- p(2×2) asymmetric-dimer reconstruction of clean Ge(100), surface Ge atom (bonded to 3 Ge, and to N of the adsorbate; 0.6 Å below the adsorbate-free surface's top heavy atom) beside the adsorbed product of the step Ta(NMe2)5 → Ta(NMe2)4* + NMe2*, areal coverage of 0.78 per square nanometer: PBEsol ΔSCF on r2SCAN+rVV10 geometries (remark: its lab check passed, but had no case like this; a 3p hole stands in for the 3d one; the product may have lower forms) E<sub>B</sub>(Ge 3d5/2) (adsorbate-free surface E<sub>vac</sub> = 0, calibrated to one experimental line) 34.34 eV, Ge 3d5/2 chemical shift referenced to the substrate's own Ge 3d5/2 line 0.52 eV